First-principles data

| Formula | System | Functional | Remark | Result |
|---|---|---|---|---|
| bare (100) face of TiN | Mo(CO)6 adsorbed on a full inhibitor layer of 2,2,6,6-tetramethyl-3,5-heptanedione (enol) (bound by Hthd → C11H19O2* + ½ H2; 1.7 per nm²), less one molecule per cell,, in-plane cell area 1.78 nm² | optB88-vdW//r²SCAN+rVV10 | not checked against measurements; its electronic state is in doubt | molecular adsorption energy (negative if bound) -1.45 eV |
| clean Cu(111) | reaction C4H11O3Si* + H2 → Si(nBu)(OH)3 + H* at a full inhibitor layer of butyltrihydroxysilane (bound by Si(nBu)(OH)3 → SiC4H11O3* + ½ H2; 5.4 per nm²), lateral cell area 1.48 nm², under 10 Pa of gas | transition-state theory on rev-vdW-DF2//r²SCAN+rVV10 | r2SCAN+rVV10 missed its lab check on layers' densities and losses; may be too slow, as its settled product isn't used; other bonds change too; the reference surface relaxed to a lower form | activation energy from the local Arrhenius slope for gaseous product desorption at 250 °C 1.10 eV; log10 of the rate coefficient for desorption of the gaseous product in s⁻¹ at 250 °C 11.5 |
| clean W(110) | reaction MoCp2H2 → C10H11Mo* + H* (by C-H scission; MoCp2H2 = bis(cyclopentadienyl)dihydridomolybdenum) at a full inhibitor layer of aniline (bound by aniline → C6H6N* + ½ H2; 2.7 per nm²), in-plane cell area 1.48 nm² | r²SCAN+rVV10 | not checked against measurements; an unconfirmed saddle; the inhibitors move aside, over an unknown barrier | transition-state level, with the zero of energy at the separated reactants 0.45 eV; Ea from the adsorbed state 1.36 eV |
| clean Pt(111) | reaction C4H7O* → C4H6O + H* at a full inhibitor layer of butanal (bound by butanal → C4H7O* + ½ H2; 5.4 per nm²), in-plane cell area 1.67 nm² | transition-state theory on r²SCAN+rVV10 | this method missed its lab check on layers' densities and losses; other bonds change too; the reference surface relaxed to a lower form | activation energy from the local Arrhenius slope for gaseous product desorption at 250 °C 1.82 eV; log10 of the pre-exponential factor for product desorption in s⁻¹ at 250 °C 19.6; log10 of the rate coefficient for desorption of the gaseous product in s⁻¹ at 250 °C 2.0 |
| clean Ru(0001) | H2 adsorbed on a full inhibitor layer of (diethylamino)trimethylsilane (bound by SiMe3(NEt2) → SiC7H18N* + ½ H2; 1.9 per nm²), in-plane cell area 1.57 nm² | rev-vdW-DF2//r²SCAN+rVV10 | r2SCAN+rVV10 missed its lab check on layers' densities and losses; includes a rearrangement of the surface; the adsorbed molecule has a nearly broken bond | molecular adsorption energy (negative if bound) -0.01 eV |
| hydroxylated monoclinic HfO2(-111) surface with 2.3 terminal and 2.3 bridging OH groups per nm² | reaction O-H* + Hf(NEtMe)4 → O-Hf(NEtMe)3* + HNEtMe (Hf(NEtMe)4 = tetrakis(ethylmethylamido)hafnium), in-plane cell area 1.31 nm² | r²SCAN+rVV10 | - | dTS(H–N) of the bond formed in the reaction 1.45 angstrom; dTS(Hf–O) of the bond formed in the reaction 2.77 angstrom; dTS(O–H) of the bond cleaved in the reaction 1.13 angstrom; dTS(Hf–N) of the bond cleaved in the reaction 2.28 angstrom; lower bound on the imaginary frequency of the transition state 400 cm-1; zero-point energy correction to the transition-state energy relative to the separated reactants 0.16 eV |
| amorphous SiO2 with a methylated surface, used as a model of SiOCH, having 2.8 Si-CH3 and 1.4 OH per square nanometer | reaction O-H* + Ru(EtCp)2 → O-Ru(EtCp)* + EtCpH (Ru(EtCp)2 = bis(ethylcyclopentadienyl)ruthenium) at a full inhibitor layer of (3-aminopropyl)triethoxysilane (bound by APTES + H* → SiC7H18NO2* + C2H6O; 0.7 per nm²), lateral cell area 1.45 nm², under 10 Pa of gas | transition-state theory on ωB97M-V//r²SCAN+rVV10 | not checked against measurements; one patch of a glass that a learned potential made; the slab may have a lower form; with estimated vibrations | log10(k/s⁻¹) from the adsorbed state at 250 °C -15.0 |
| native cobalt oxide, modelled as wurtzite CoO(0001) with 5.7 bridging OH/nm² | reaction HfCl4 → HfCl3* + Cl* at a full inhibitor layer of 3-hexyne (bound by hexyne + H* → C6H11*; 2.8 per nm²), lateral cell area 1.40 nm², under 10 Pa of gas | transition-state theory on r²SCAN+rVV10 | not checked against measurements; from a constrained structure, not a true saddle; the top may be a constrained point on the way into the layer; the top of the way in, as none of the reaction's own was located; with estimated vibrations | log10(A / s⁻¹) for the reaction from the adsorbed state at 250 °C 12.1; log10(k/s⁻¹) from the adsorbed state at 250 °C 6.3 |
| β-Si3N4(0001) with 6.0 OH and 6.0 NH per nm², carrying the product of O-H* + Ru(acac)2(CO)2 → O-Ru(acac)(CO)2* + Hacac | reaction Ru(acac)(CO)2* + H2 → RuH(CO)2* + Hacac, lateral cell area 1.50 nm², under 10 Pa of gas | transition-state theory on ωB97M-V//r²SCAN+rVV10 | not checked against measurements; the precursor's own reaction is doubtful; the slab has a lower form | log10(net TOF / s⁻¹) at 150 °C, without competing reactions -4.4; log10(net TOF / s⁻¹) at 250 °C, without competing reactions -3.1; log10(net TOF / s⁻¹) at 350 °C, without competing reactions -2.3; log10(net TOF / s⁻¹) at 450 °C, without competing reactions -1.6 |
| bare cubic TaN(100), distorted | reaction Ru(EtCp)(dmpd) → C14H19Ru* + H* (by C-H scission, on the surface's metal atoms; Ru(EtCp)(dmpd) = (2,4-dimethylpentadienyl)(ethylcyclopentadienyl)ruthenium), 1.54 nm² cell, gas at 10 Pa | transition-state theory on rev-vdW-DF2//r²SCAN+rVV10 | this method missed its lab check on sticking probabilities; a higher saddle may lie on the way; a structure isn't fully relaxed; crowded by its periodic images; its electronic state is in doubt; other bonds change too; the adsorbed molecule has a nearly broken bond; the ideal slab's distortion is peculiar to this cell | Arrhenius activation energy referenced to the adsorbed state at 250 °C 1.52 eV; log10(k/s⁻¹) from the adsorbed state at 250 °C -0.1 |
| a-Al2O3 slab with 7.2 surface OH per nm² | MoO2Cl2 adsorbed on a full inhibitor layer of (dimethylamino)dimethyl(3,3,3-trifluoropropyl)silane (bound by SiMe2(C2H4CF3)(NMe2) + H* → SiC5H10F3* + C2H7N; 1.8 per nm²), in-plane cell area 1.11 nm² | r²SCAN+rVV10 | not checked against measurements; one patch of a glass that a learned potential made; the slab has a lower form | molecular adsorption energy (negative if bound) -0.45 eV |
| clean Co(0001) | HfCl4 adsorbed on a full inhibitor layer of butylphosphonic acid (bound by BuPO3H2 → PC4H10O3* + ½ H2; 5.4 per nm²), less one molecule per cell,, in-plane cell area 1.47 nm² | transition-state theory on rev-vdW-DF2//r²SCAN+rVV10 | not checked against measurements; with estimated vibrations | log10 of the molecular desorption rate constant in s⁻¹ at 150 °C 12.0; log10 of the molecular desorption rate constant in s⁻¹ at 250 °C 12.9 |